r2SCAN ΔSCF run on a-In-Ga-O (cation ratio In:Ga = 3:1), O atom (neighbours Ga at 1.96 Å (which has 5 O), In at 2.22 Å (4 O), In at 2.25 Å (6 O), In at 2.27 Å (5 O); 2.55 Å from the defect) at an O vacancy holding one H (charge -1; as H on metal; the missing O was bonded to 3 In and 1 Ga; nearest metals In at 2.1 Å, In at 2.2 Å, Ga at 2.5 Å, In at 2.7 Å and In at 3.6 Å) (remark: not checked against measurements; a learned potential made the glass; it may ionize in a larger cell; metals trap two of the electrons, and in HSE06 such forms are almost never as stable as charge +1; without the cell's charged background, about 0.2 eV higher per unit of positive charge) finished: oxygen 1s core-level binding energy minus its mean value in the film without defects = 0.41 eV
HISS run on wurtzite GaN [P63mc], Be on Ga's site next to Ca on Ga's site, net spin 1 μB at charge -1 and 0 μB at charge -2 (remark: the pair isn't bound at some charges) finished: ΔQ in the one-dimensional configuration coordinate diagram (-1/-2) = 1.75 amu^½ Å, largest atom displacement on changing charge state, -1/-2 = 0.15 Å
RPBE at r2SCAN's lattice run on α-quartz GeO2, P_{Ge}–v_{O} center, defect charge -1, C1 point symmetry finished: minimum P-O bond distance at the defect site = 1.498 Å
HSE06 run on diamond-cubic Ge [Fd-3m], Ga_{Ge}–N_{Ge} center, at the measured lattice, charge -1, spin 1/2, about C3v symmetry, nucleus: Ge with 4 Ge at 2.45 to 2.46 Å, 8.27 Å from the atom with the most spin, mean of 6 alike (remark: the cell is far too small for this state; sensitive to the k-mesh; the isotropic part lacks core polarization) finished: ⁷³Ge principal hyperfine coupling constant of smallest magnitude = -12.3 MHz, ⁷³Ge A-tensor principal component (second largest in magnitude) = -12.5 MHz, principal ⁷³Ge HFCC of greatest magnitude = -13.2 MHz
r2SCAN on HSE06 geometries run on cubic boron nitride, zinc substitutional on boron, charge 0, spin 1/2, about C3v symmetry, nucleus: N with 4 B at 1.56 to 1.57 Å, 2.38 Å from the atom with the most spin, mean of 3 alike finished: e²Qq/h (¹⁴N) = 0.31 MHz, Voronoi spin population of the atom = 0.049 electrons
r2SCAN+rVV10 run on a-Y2Si2O7, one Ar atom, at one cell's bottleneck, in a ring of 3 Y, 3 Si and 6 O atoms, centred 1.81 Å from the nearest atom of the undisturbed glass, closest contact Ar to O 2.54 Å (remark: not checked against measurements; a learned potential made the glass; bonds of the glass change) finished: permeation barrier (highest point on the lowest-barrier path through the glass, relative to the free gas) = 3.99 eV, bottleneck energy of the easiest diffusion path through the glass, relative to the most stable site = 3.71 eV, zero-point contribution to the permeation barrier = 0.03 eV
HSE06 run on anatase TiO2 [I41/amd], N on O's site next to N on O's site, charge +1, spin 1/2, about Cs symmetry, nucleus: O with 3 Ti at 1.93 to 1.95 Å, 3.08 Å from the atom with the most spin, mean of 2 alike (remark: this charge is never the stable one) finished: principal component of A(¹⁷O) with the smallest absolute value = -0.37 MHz, ¹⁷O A-tensor eigenvalue of intermediate magnitude = -1.03 MHz, principal component of A(¹⁷O) with the largest absolute value = -3.69 MHz, core-polarization contribution to the ¹⁷O isotropic hyperfine coupling constant = 0.62 MHz
RPBE on r2SCAN geometries run on Y on Ta's site in amorphous Ir45Ta55, mean over sites (remark: not checked against measurements; a learned potential made the glass; only 2 sites gave a value) finished: substitutional energy with respect to bulk yttrium and bulk tantalum = 1.77 eV